Computed values

Calculations on Ti3Ir2NiSi3 [P-62m] with MACE-MPA-0 (machine-learned potential) yield a shear modulus (VRH average) of 72.80 GPa, a VRH-averaged elastic modulus E of 191.7 GPa, a C11 of 337.4 GPa, a C12 of 172.3 GPa, a C13 of 133.3 GPa and a C33 of 164.7 GPa. With HSE06, we obtain for monoclinic CaScCuSe3(010) [P21/m] (thickness t = 7.7 Å) a calculated energy band gap of 2.4 eV.